Task: estimate the r²SCAN result for Sc3Co8In (space group P3m1).
Answer: nearest neighbours (Co–Co) 2.41 Å, nearest neighbours (Sc–Co) 2.82 Å and nearest neighbours (Co–In) 2.85 Å

Q: What does r²SCAN give for BaSr3Pt8 (space group R3m)?
A: The states at the Fermi level is 0.58 per eV per atom.

Q: What does r²SCAN give for rhombohedral NiZr₃S₆ (space group #148)?
A: The volume is 20 Å³/atom.

Task: estimate the r²SCAN result for Na6HCl5 (space group C2/m).
Answer: mean Bader charge (Na) 0.88 e, mean Bader charge (H) -0.82 e and mean Bader charge (Cl) -0.89 e

Q: What does r2SCAN+U+rVV10 give for Tutton salt (NH₄)₂Ni(SO₄)₂·6H₂O?
A: The formation energy is -1.1 eV/atom.

Task: estimate the r²SCAN result for MgNbIrCu (space group F-43m).
Answer: magnetisation 0.032 T and spin polarisation at Fermi level 8 %

Task: estimate the r2SCAN+rVV10 result for monoclinic C₁₄H₈Br₂ (space group #4).
Answer: electrons per atom (filled shells, C 2p) 3.1, electrons per atom (filled shells, H 1s) 0.7, band centre from the valence band top (filled shells, H 1s) -6.11 eV, electrons per atom (filled shells, Br 4p) 5.1 and band centre from the valence band top (filled shells, Br 4p) -2.74 eV

Task: estimate the r2SCAN+rVV10 result for KTl2CdBr5 (space group Cmc21).
Answer: band centre from the valence band top (filled shells, Cd 4d) -7.64 eV, electrons per atom (filled shells, Br 4p) 5.5 and band centre from the valence band top (filled shells, Br 4p) -1.71 eV